Crystal & Symmetry & Theory & Remark & Result \\
\hline
V$_3$Mo & Fm$\bar{3}$m & PET-OMAD-S (machine-learned potential) & - & shear modulus (Hill average) 25.07 GPa; Young's modulus (Hill average) 71.97 GPa; highest zone-centre vibration of the computed cell 300.6 cm⁻¹; energy of mixing from Mo and V in the Im-3m structure -79.42 meV/atom; Poisson's ratio (Hill average) 0.436; longitudinal speed of sound in a polycrystal 5.354 km/s \\
Li$_5$CuO$_4$ & C2/m & DFT-PBEsol & - & shear modulus (Hill average) 45.44 GPa; Young's modulus (Hill average) 115.5 GPa; Poisson's ratio (Hill average) 0.271; longitudinal speed of sound in a polycrystal 7.090 km/s; transverse speed of sound in a polycrystal 3.974 km/s \\
HfSnTe4 & C2/m & rVV10 & - & shear modulus (Hill average) 12.49 GPa; Young's modulus (Hill average) 33.19 GPa; Poisson's ratio (Hill average) 0.328 \\
GdYO$_2$F$_2$ & C2/m & DFT-PBEsol & - & shear modulus (Hill average) 64.47 GPa; Young's modulus (Hill average) 167.7 GPa; highest zone-centre vibration of the computed cell 553.2 cm⁻¹; largest spin moment on one atom 6.859 μB; energy of mixing from GdOF and YOF in the R-3m structure 1.487 meV/atom; Poisson's ratio (Hill average) 0.301 \\
Co$_6$In$_2$CN & Fm$\bar{3}$m & MACE-MPA-0 (machine-learned potential) & - & shear modulus (Hill average) 89.70 GPa; Young's modulus (Hill average) 232.7 GPa; highest zone-centre vibration of the computed cell 486.0 cm⁻¹; energy of mixing from Co3InN and Co3InC in the Pm-3m structure -24.13 meV/atom; Poisson's ratio (Hill average) 0.297; longitudinal speed of sound in a polycrystal 5.880 km/s \\
ordered Zr$_{0.5}$Ti$_{0.5}$As & P6$_3$mc & SevenNet-l3i5 (machine-learned potential) & - & shear modulus (Hill average) 47.78 GPa; Young's modulus (Hill average) 125.0 GPa; elastic constant C11 148.8 GPa; elastic constant C12 73.57 GPa; elastic constant C13 96.55 GPa; elastic constant C33 154.6 GPa \\
LaRh$_2$Cu$_4$ & I4/mmm & MACE-MPA-0 (machine-learned potential) & - & shear modulus (Hill average) 32.25 GPa; Young's modulus (Hill average) 88.54 GPa; elastic constant C11 149.9 GPa; elastic constant C12 103.0 GPa; elastic constant C13 82.57 GPa; elastic constant C33 211.2 GPa \\
CaTa$_2$O$_6$ (calcium metatantalate) & C2/m & PET-OMAD-S (machine-learned potential) & - & shear modulus (Hill average) 51.71 GPa; Young's modulus (Hill average) 132.6 GPa; Poisson's ratio (Hill average) 0.282; longitudinal speed of sound in a polycrystal 5.034 km/s; transverse speed of sound in a polycrystal 2.774 km/s; elastic Debye temperature 384.9 K \\
CaLaRuCu & Amm2 & DFT-PBEsol & - & shear modulus (Hill average) 23.03 GPa; Young's modulus (Hill average) 60.97 GPa; Poisson's ratio (Hill average) 0.324; longitudinal speed of sound in a polycrystal 3.719 km/s; transverse speed of sound in a polycrystal 1.899 km/s; elastic Debye temperature 224.9 K \\
SrCaLa$_2$Rh & P4/mmm & MACE-MPA-0 (machine-learned potential) & - & shear modulus (Hill average) 14.41 GPa; Young's modulus (Hill average) 37.85 GPa; elastic constant C11 65.52 GPa; elastic constant C12 31.82 GPa; elastic constant C13 19.32 GPa; elastic constant C33 43.23 GPa \\
Mg5VO6 & C2/m & MACE-MPA-0 (machine-learned potential) & - & shear modulus (Hill average) 96.76 GPa; Young's modulus (Hill average) 237.6 GPa; Poisson's ratio (Hill average) 0.228; longitudinal speed of sound in a polycrystal 8.585 km/s; transverse speed of sound in a polycrystal 5.096 km/s; elastic Debye temperature 780.6 K \\
ScTiRh & P$\bar{6}$2m & PET-OMAD-S (machine-learned potential) & - & shear modulus (Hill average) 29.51 GPa; Young's modulus (Hill average) 81.76 GPa; elastic constant C11 158.2 GPa; elastic constant C12 117.9 GPa; elastic constant C13 91.00 GPa; elastic constant C33 157.2 GPa \\
ordered Mg$_{0.25}$Zn$_{0.75}$Se & Pm & MACE-MPA-0 (machine-learned potential) & - & shear modulus (Hill average) 21.71 GPa; Young's modulus (Hill average) 57.26 GPa; Poisson's ratio (Hill average) 0.319; longitudinal speed of sound in a polycrystal 4.252 km/s; transverse speed of sound in a polycrystal 2.192 km/s; elastic Debye temperature 251.1 K \\
Mg$_2$Zr$_2$Cd & I4/mmm & MACE-MPA-0 (machine-learned potential) & - & shear modulus (Hill average) 28.30 GPa; Young's modulus (Hill average) 73.64 GPa; elastic constant C11 97.15 GPa; elastic constant C12 43.60 GPa; elastic constant C13 53.53 GPa; elastic constant C33 66.70 GPa \\
LaZnAs & P3m1 & SevenNet-0 (machine-learned potential) & - & shear modulus (Hill average) 13.48 GPa; Young's modulus (Hill average) 37.82 GPa; elastic constant C11 84.85 GPa; elastic constant C12 60.01 GPa; elastic constant C13 55.86 GPa; elastic constant C33 73.12 GPa \\
TiHg$_2$Cu$_3$ & P$\bar{3}$m1 & PET-OMat-S (machine-learned potential) & - & shear modulus (Hill average) 17.87 GPa; Young's modulus (Hill average) 50.55 GPa; elastic constant C11 150.6 GPa; elastic constant C12 87.64 GPa; elastic constant C13 62.73 GPa; elastic constant C33 156.4 GPa \\
Ag$_2$La$_3$In & P4/mmm & DFT-PBEsol & - & shear modulus (Hill average) 13.74 GPa; Young's modulus (Hill average) 38.11 GPa; elastic constant C11 63.13 GPa; elastic constant C12 49.85 GPa; elastic constant C13 53.99 GPa; elastic constant C33 62.00 GPa \\
SnGe$_{13}$ & I$\bar{4}$m2 & PET-OMat-S (machine-learned potential) & - & shear modulus (Hill average) 37.94 GPa; Young's modulus (Hill average) 91.97 GPa; elastic constant C11 109.0 GPa; elastic constant C12 14.97 GPa; elastic constant C13 35.45 GPa; elastic constant C33 89.37 GPa \\
B$_5$PAsSb$_3$ & R3m & SevenNet-0 (machine-learned potential) & - & shear modulus (Hill average) 46.92 GPa; Young's modulus (Hill average) 125.3 GPa; elastic constant C11 200.0 GPa; elastic constant C12 99.97 GPa; elastic constant C13 82.85 GPa; elastic constant C33 208.1 GPa \\
MgGa$_2$SnAs$_4$ & I$\bar{4}$2m & PET-MAD-S 1.6 (machine-learned potential) & - & shear modulus (Hill average) 29.76 GPa; Young's modulus (Hill average) 75.97 GPa; elastic constant C11 80.96 GPa; elastic constant C12 43.30 GPa; elastic constant C13 43.67 GPa; elastic constant C33 86.37 GPa \\
AgCuHgSnTe$_4$ & I$\bar{4}$ & PET-OMAD-S (machine-learned potential) & - & shear modulus (Hill average) 13.66 GPa; Young's modulus (Hill average) 37.21 GPa; elastic constant C11 56.33 GPa; elastic constant C12 40.02 GPa; elastic constant C13 39.70 GPa; elastic constant C33 53.69 GPa \\
AgAu$_2$Cu$_2$ & C2/m & EAM (force field) & doubtful: it relaxed to a cell whose proportions differ from the given one's by over 8% & shear modulus (Hill average) 33.37 GPa; Young's modulus (Hill average) 92.82 GPa; highest zone-centre vibration of the computed cell 181.4 cm⁻¹; energy of mixing from Au3Cu2 and Ag3Cu2 in the C2/m structure 0.207 meV/atom; Poisson's ratio (Hill average) 0.391; longitudinal speed of sound in a polycrystal 3.665 km/s \\
RhIr$_2$Al$_4$ & R$\bar{3}$m & SevenNet-l3i5 (machine-learned potential) & - & shear modulus (Hill average) 46.54 GPa; Young's modulus (Hill average) 128.1 GPa; elastic constant C11 249.8 GPa; elastic constant C12 144.8 GPa; elastic constant C13 124.2 GPa; elastic constant C33 271.2 GPa \\
SnPbSi2O8 & Cmmm & PET-OMAD-S (machine-learned potential) & - & shear modulus (Hill average) 105.3 GPa; Young's modulus (Hill average) 272.1 GPa; Poisson's ratio (Hill average) 0.292; longitudinal speed of sound in a polycrystal 7.256 km/s; transverse speed of sound in a polycrystal 3.933 km/s; elastic Debye temperature 599.2 K \\
V$_2$MoFe & Fm$\bar{3}$m & MACE-MPA-0 (machine-learned potential) & - & shear modulus (Hill average) 89.40 GPa; Young's modulus (Hill average) 241.8 GPa; elastic constant C11 426.4 GPa; elastic constant C12 196.8 GPa; elastic constant C44 75.58 GPa; Poisson's ratio (Hill average) 0.352 \\
CdScSbTe & R3m & PET-OMat-S (machine-learned potential) & - & shear modulus (Hill average) 6.24 GPa; Young's modulus (Hill average) 17.73 GPa; elastic constant C11 45.70 GPa; elastic constant C12 31.30 GPa; elastic constant C13 32.34 GPa; elastic constant C33 51.52 GPa \\
Cs2ScCl5 & P4/mmm & PET-OMat-S (machine-learned potential) & - & shear modulus (Hill average) 5.54 GPa; Young's modulus (Hill average) 14.04 GPa; elastic constant C11 16.00 GPa; elastic constant C12 1.74 GPa; elastic constant C13 5.83 GPa; elastic constant C33 43.88 GPa \\
CsRbSn$_2$O$_3$ & R$\bar{3}$m & SevenNet-l3i5 (machine-learned potential) & - & shear modulus (Hill average) 14.34 GPa; Young's modulus (Hill average) 35.73 GPa; elastic constant C11 63.36 GPa; elastic constant C12 20.26 GPa; elastic constant C13 8.35 GPa; elastic constant C33 29.46 GPa \\
Cs2RbRhF6 & R-3 & PET-MAD-S 1.6 (machine-learned potential) & doubtful & shear modulus (Hill average) 16.34 GPa; Young's modulus (Hill average) 43.07 GPa; elastic constant C11 60.49 GPa; elastic constant C12 24.61 GPa; elastic constant C13 33.34 GPa; elastic constant C33 51.77 GPa \\
RbCaSbI$_6$ & P312 & DFT-PBEsol & - & shear modulus (Hill average) 3.11 GPa; Young's modulus (Hill average) 8.30 GPa; elastic constant C11 19.05 GPa; elastic constant C12 11.22 GPa; elastic constant C13 6.79 GPa \\
KTlHfF$_6$ & P312 & DFT-PBEsol & - & shear modulus (Hill average) 6.97 GPa; Young's modulus (Hill average) 18.50 GPa; elastic constant C11 40.17 GPa; elastic constant C12 26.60 GPa; elastic constant C13 10.22 GPa \\
Mn$_3$Zn$_2$Al & Cmmm & PET-OMat-S (machine-learned potential) & - & shear modulus (Hill average) 67.10 GPa; Young's modulus (Hill average) 164.4 GPa; Poisson's ratio (Hill average) 0.225; longitudinal speed of sound in a polycrystal 5.339 km/s; transverse speed of sound in a polycrystal 3.179 km/s; elastic Debye temperature 440.6 K \\